vdW-DF-cx run on TiAs2SeS4 (C2) finished: net magnetization = 0.00 μ_B/atom
r2SCAN run on Sr4Ta2O9 (P-3m1) finished: net magnetization = 0.00 μ_B/atom
r2SCAN+rVV10 run on YAlI (P-3m1) finished: net magnetization = 0.00 μ_B/atom
r2SCAN run on BABF (BaAl(BO3)F2) (P-62c) finished: net magnetization = 0.00 μ_B/atom